[Boltzmann equation in r2SCAN] tetragonal Al4FeN5 [I-4, tetragonal], temperature: 300 (remark: without scattering by spins): mean κ_lat at T = 300 K obtained by solving the phonon Boltzmann equation with r2SCAN force constants = 114.14 W m⁻¹ K⁻¹, smallest eigenvalue of the κL tensor at 300 K (r2SCAN-BTE) = 112.45 W m⁻¹ K⁻¹, κL,max/κL,min at 300 K (r2SCAN, BTE) = 1.02
[Boltzmann equation in r2SCAN] double perovskite strontium aluminum tantalate [Fm-3m, cubic], temperature: 300: mean κ_lat at T = 300 K obtained by solving the phonon Boltzmann equation with r2SCAN force constants = 9.27 W m⁻¹ K⁻¹, κ_lat along the lowest-conductivity axis (T = 300 K, r²SCAN) = 9.30 W m⁻¹ K⁻¹, κL,max/κL,min at 300 K (r2SCAN, BTE) = 1.00, average phonon linewidth-to-frequency ratio at 300 K from the Boltzmann transport equation with r2SCAN = 1.88 %, wave-like tunneling fraction of the lattice thermal conductivity at 300 K from the Boltzmann transport equation with r2SCAN = 7.51 %
[Boltzmann equation in r2SCAN] tetragonal Ge2SiO6 [P42/mnm, tetragonal], temperature: 300, grain: 20: mean κ_lat at T = 300 K obtained by solving the phonon Boltzmann equation with r2SCAN force constants = 36.43 W m⁻¹ K⁻¹, smallest eigenvalue of the κL tensor at 300 K (r2SCAN-BTE) = 33.65 W m⁻¹ K⁻¹, κL,max/κL,min at 300 K (r2SCAN, BTE) = 1.25, average phonon linewidth-to-frequency ratio at 300 K from the Boltzmann transport equation with r2SCAN = 0.73 %, wave-like tunneling fraction of the lattice thermal conductivity at 300 K from the Boltzmann transport equation with r2SCAN = 1.32 %, average lattice thermal conductivity at 300 K for a grain size of 20 nm (r2SCAN) = 10.2 W m⁻¹ K⁻¹
[Boltzmann equation in r2SCAN] tetragonal aluminium arsenate [I41md, tetragonal], temperature: 300, grain: 20: mean κ_lat at T = 300 K obtained by solving the phonon Boltzmann equation with r2SCAN force constants = 27.80 W m⁻¹ K⁻¹, smallest eigenvalue of the κL tensor at 300 K (r2SCAN-BTE) = 26.24 W m⁻¹ K⁻¹, κL,max/κL,min at 300 K (r2SCAN, BTE) = 1.18, average phonon linewidth-to-frequency ratio at 300 K from the Boltzmann transport equation with r2SCAN = 0.80 %, wave-like tunneling fraction of the lattice thermal conductivity at 300 K from the Boltzmann transport equation with r2SCAN = 2.00 %, average lattice thermal conductivity at 300 K for a grain size of 20 nm (r2SCAN) = 8.1 W m⁻¹ K⁻¹
[Boltzmann equation in r2SCAN] AgScSi2O6 [C2/c], temperature: 300: mean κ_lat at T = 300 K obtained by solving the phonon Boltzmann equation with r2SCAN force constants = 3.29 W m⁻¹ K⁻¹, smallest eigenvalue of the κL tensor at 300 K (r2SCAN-BTE) = 2.53 W m⁻¹ K⁻¹, κL,max/κL,min at 300 K (r2SCAN, BTE) = 1.84, mean relative phonon linewidth at 300 K (r2SCAN) = 2.1 %, wave-like tunneling fraction of the lattice thermal conductivity at 300 K from the Boltzmann transport equation with r2SCAN = 15.08 %
[Boltzmann equation in r2SCAN+rVV10] SnMoO2S2 [P3m1], temperature: 300: mean κ_lat at T = 300 K obtained by solving the phonon Boltzmann equation with r2SCAN force constants = 45.99 W m⁻¹ K⁻¹, minimum over directions of the lattice thermal conductivity (LTC) at 300 K using r²SCAN with a dispersion correction = 1.77 W m⁻¹ K⁻¹, κL,max/κL,min at 300 K (r2SCAN, BTE) = 38.54, average frequency-normalised phonon broadening at 300 K from r2SCAN including dispersion interactions = 0.6 %, wave-like tunneling fraction of the lattice thermal conductivity at 300 K from the Boltzmann transport equation with r2SCAN = 0.00 %
[Boltzmann equation in r2SCAN+rVV10] trigonal GaInSiSe2 [P3m1, trigonal], temperature: 300: mean κ_lat at T = 300 K obtained by solving the phonon Boltzmann equation with r2SCAN force constants = 11.03 W m⁻¹ K⁻¹, smallest eigenvalue of the κL tensor at 300 K (r2SCAN-BTE) = 0.75 W m⁻¹ K⁻¹, lattice thermal conductivity anisotropy κ_max/κ_min at 300 K (dispersion-corrected r2SCAN) = 21.5, average frequency-normalised phonon broadening at 300 K from r2SCAN including dispersion interactions = 0.8 %, wave-like tunneling fraction of the lattice thermal conductivity at 300 K from the Boltzmann transport equation with r2SCAN = 0.53 %
[Boltzmann equation in r2SCAN+rVV10] orthorhombic magnesium ditelluride [Pbca, orthorhombic], temperature: 300: mean κ_lat at T = 300 K obtained by solving the phonon Boltzmann equation with r2SCAN force constants = 2.99 W m⁻¹ K⁻¹, smallest eigenvalue of the κL tensor at 300 K (r2SCAN-BTE) = 2.87 W m⁻¹ K⁻¹, κL,max/κL,min at 300 K (r2SCAN, BTE) = 1.08, average phonon linewidth-to-frequency ratio at 300 K from the Boltzmann transport equation with r2SCAN = 1.31 %, wave-like tunneling fraction of the lattice thermal conductivity at 300 K from the Boltzmann transport equation with r2SCAN = 4.22 %